At the r²SCAN level, MoPd in Pmma shows an Im ε<sub>inter</sub> at ħω = 0.5 eV of 56, an Im ε<sub>inter</sub> at ħω = 0.75 eV of 50, an Im ε<sub>inter</sub> at ħω = 1 eV of 53, an Im ε<sub>inter</sub> at ħω = 1.25 eV of 48, an Im ε<sub>inter</sub> at ħω = 1.5 eV of 42 and an Im ε<sub>inter</sub> at ħω = 2 eV of 32.
At the r²SCAN level, Fr<sub>2</sub>PdF<sub>5</sub> in P4/mmm shows an electron mass parallel to the c-axis of 0.27 m_0.
According to r2SCAN shifted to the HSE06 gap, ordered Mg<sub>0.5</sub>Hg<sub>0.5</sub>S in P3m1 has a n<sub>∞</sub> of 2.58, an optical permittivity ε<sub>opt</sub> of 6.67, an index of refraction n for 589 nm light of 2.92, an optical birefringence (λ → ∞) of 0.311, a refractive-index anisotropy at 589 nm of 0.566 and a direct absorption onset at α = 1 μm⁻¹ of 1.80 eV.
At the r²SCAN level, t-Fe<sub>3</sub>B in I-4 shows a 3d-projected local density of states at the Fermi level per eV per iron atom of 0.54 and a 2p-projected local density of states at the Fermi level per eV per boron atom of 0.19.